DFT results

At the LAK level, As3OTaY2 [Immm] shows an electronic density of states near the Fermi level (within about 0.2 eV) of 0.087 states/eV per atom.
At the DFT (PBEsol) level, PtPd3Ni4 [I4/mmm] shows an electronic density of states near the Fermi level (within about 0.2 eV) of 1.556 states/eV per atom, a spin polarization near the Fermi level of -68.33 %, a largest on-site spin moment of 0.750 Bohr magnetons and a M_orb for the most magnetic atomic species of 0.061 Bohr magnetons.
At the SCAN level, GeHfPt [P-62m] shows an electronic density of states near the Fermi level (within about 0.2 eV) of 0.312 states/eV per atom and a ΔE (vs. Pnma phase) of 45.75 meV atom⁻¹.
At the DFT (r2SCAN) level, MgAgAs-type ErPdSb shows an electronic density of states near the Fermi level (within about 0.2 eV) of 2.480 states/eV per atom, a ⟨vF⟩ of 0.389 10⁵ m/s, a spin polarization near the Fermi level of -96.33 % and a largest on-site spin moment of 2.851 Bohr magnetons.
At the BEEF-vdW level, CuSb2Sn [I-42d] (pressurized to 4.5 GPa) shows an electronic density of states near the Fermi level (within about 0.2 eV) of 0.514 states/eV per atom.
At the DFT (PBEsol) level, Mn [Im-3m] (pressurized to 10 GPa) shows an electronic density of states near the Fermi level (within about 0.2 eV) of 1.955 states/eV per atom, a ⟨vF⟩ of 3.115 10⁵ m/s, a spin polarization near the Fermi level of 27.85 % and a largest on-site spin moment of 0.530 Bohr magnetons. When Mn (γ) at ambient pressure is measured, the ordered moment is 2.4 μB (for Mn, antiferromagnetic).
According to DFT (PBEsol), C2CdInZr4 [P-6m2] has an electronic density of states near the Fermi level (within about 0.2 eV) of 0.585 states/eV per atom.
According to LAK, Ni2SbSn [P-6m2] (+2.25% biaxial strain in (11-20), no Poisson relaxation) has an electronic density of states near the Fermi level (within about 0.2 eV) of 0.542 states/eV per atom, a ⟨vF⟩ of 6.052 10⁵ m/s, an E_strained − E_unstrained of 13.82 meV atom⁻¹ and a mean biaxial stress (tension positive) of 4.882 GPa.
According to DFT (PBEsol), Si2Sn3 [R-3m] (pressurized to 2 GPa) has an electronic density of states near the Fermi level (within about 0.2 eV) of 0.082 states/eV per atom.
According to MGGAC, AsHgIn [C2/m] (uniaxial [001] strain of +1.2%) has an electronic density of states near the Fermi level (within about 0.2 eV) of 0.319 states/eV per atom.
At the DFT-LDA level, Cd2EuP2 [P-3m1] shows an electronic density of states near the Fermi level (within about 0.2 eV) of 0.207 states/eV per atom, a spin polarization near the Fermi level of 90.42 % and a largest on-site spin moment of 6.701 Bohr magnetons.
At the r2SCAN+SOC level, AuPd3Ta4 [Pm] ((100) biaxial strain, ε = +0.5%) shows an electronic density of states near the Fermi level (within about 0.2 eV) of 0.622 states/eV per atom.
At the DFT-LDA level, PPd2SnSr [I4mm] shows an electronic density of states near the Fermi level (within about 0.2 eV) of 0.452 states/eV per atom.
According to DFT (PBEsol), CPbTm3 [Pm-3m] has an electronic density of states near the Fermi level (within about 0.2 eV) of 4.564 states/eV per atom, a spin polarization near the Fermi level of -94.75 % and a largest on-site spin moment of 1.473 Bohr magnetons.
According to DFT (r2SCAN), CoPtCu5 [R3m] (-1.2% biaxial strain in the (0001) plane) has an electronic density of states near the Fermi level (within about 0.2 eV) of 0.397 states/eV per atom, a spin polarization near the Fermi level of -24.70 %, a largest on-site spin moment of 1.964 Bohr magnetons, an E_strained − E_unstrained of 4.512 meV atom⁻¹ and a mean biaxial stress (tension positive) of -5.187 GPa.
At the rev-vdW-DF2 level, FePS4 [C2/m] (keeping the FePSe4 lattice) shows an electronic density of states near the Fermi level (within about 0.2 eV) of 0.438 states/eV per atom, a spin polarization near the Fermi level of -84.95 % and a largest on-site spin moment of 1.066 Bohr magnetons.
At the rSCAN level, Mo2N5W3 [Cm] ((001) biaxial strain, ε = -1%) shows an electronic density of states near the Fermi level (within about 0.2 eV) of 0.511 states/eV per atom.
According to DFT (r2SCAN), Sc4RuCo [P4/mmm] (+1.5% biaxial strain in the (001) plane) has an electronic density of states near the Fermi level (within about 0.2 eV) of 0.367 states/eV per atom, a spin polarization near the Fermi level of 67.77 % and a largest on-site spin moment of 1.362 Bohr magnetons.
According to DFT (r2SCAN), Al2RhTi2 [R3m] has an electronic density of states near the Fermi level (within about 0.2 eV) of 0.808 states/eV per atom.
According to r2SCAN+D3(BJ), S3Se2TeZr3 [P3m1] ((0001) biaxial strain, ε = +1.6%) has an electronic density of states near the Fermi level (within about 0.2 eV) of 0.201 states/eV per atom, an E_strained − E_unstrained of 4.660 meV atom⁻¹ and a mean biaxial stress (tension positive) of 2.011 GPa.
At the DFT (r2SCAN) level, In4PdPt3 [Im-3m] (uniaxial [110] strain of -0.75%) shows an electronic density of states near the Fermi level (within about 0.2 eV) of 0.307 states/eV per atom, an E_strained − E_unstrained of 0.328 meV atom⁻¹ and a longitudinal stress in uniaxial tension (+) or compression (−) of -0.707 GPa.
According to DFT (r2SCAN), AgCu3Al3 [R3m] has an electronic density of states near the Fermi level (within about 0.2 eV) of 0.314 states/eV per atom.
At the DFT (PBEsol) level, Ag2NiW3 [P4/mmm] shows an electronic density of states near the Fermi level (within about 0.2 eV) of 0.799 states/eV per atom, an isotropic shear modulus μ (Hill approximation) of 75.61 GPa, a polycrystalline Young's modulus (Hill) of 204.8 GPa, an elastic tensor component C11 of 455.5 GPa, an elastic tensor component C12 of 121.5 GPa and an elastic tensor component C13 of 165.7 GPa.
According to DFT (PBEsol), AuPd3Y2 [P4mm] (uniaxial [100] strain of +1%) (remark: doubtful) has an electronic density of states near the Fermi level (within about 0.2 eV) of 0.439 states/eV per atom.
At the DFT (r2SCAN) level, Co2CuAl4 [I4/mmm] shows an electronic density of states near the Fermi level (within about 0.2 eV) of 0.606 states/eV per atom, an isotropic shear modulus μ (Hill approximation) of 66.91 GPa, a polycrystalline Young's modulus (Hill) of 169.7 GPa, an elastic tensor component C11 of 218.2 GPa, an elastic tensor component C13 of 89.75 GPa and an elastic tensor component C33 of 165.0 GPa.
According to DFT (PBEsol), Ba2ZrNbO6 [P4/mmm] has an electronic density of states near the Fermi level (within about 0.2 eV) of 0.241 states/eV per atom.
At the DFT (r2SCAN) level, CaIn7Ir2 [I4/mmm] shows an electronic density of states near the Fermi level (within about 0.2 eV) of 0.518 states/eV per atom, an isotropic shear modulus μ (Hill approximation) of 31.13 GPa, a polycrystalline Young's modulus (Hill) of 82.26 GPa, an elastic tensor component C11 of 129.7 GPa, an elastic tensor component C12 of 47.83 GPa and an elastic tensor component C13 of 59.58 GPa.
At the rev-vdW-DF2 level, MoSe4Ti [Cmm2] shows an electronic density of states near the Fermi level (within about 0.2 eV) of 0.684 states/eV per atom.
According to BEEF-vdW, FeCo2Zn [Fm-3m] has an electronic density of states near the Fermi level (within about 0.2 eV) of 0.813 states/eV per atom, a ⟨vF⟩ of 2.608 10⁵ m/s, a spin polarization near the Fermi level of -52.86 %, an isotropic shear modulus μ (Hill approximation) of 66.69 GPa, a polycrystalline Young's modulus (Hill) of 176.1 GPa and an elastic tensor component C11 of 193.8 GPa.
According to DFT-LDA, TaCoRh6 [P4/mmm] has an electronic density of states near the Fermi level (within about 0.2 eV) of 1.087 states/eV per atom, a spin polarization near the Fermi level of -18.98 % and a largest on-site spin moment of 1.731 Bohr magnetons.
At the BEEF-vdW level, Cu2LiP2Yb [P-3m1] (remark: doubtful: differences from other cells or methods may come from unequal k-meshes, smearings or other settings) shows an electronic density of states near the Fermi level (within about 0.2 eV) of 0.059 states/eV per atom.
At the DFT (PBEsol) level, FeLaSi [P4/nmm] shows an electronic density of states near the Fermi level (within about 0.2 eV) of 0.907 states/eV per atom.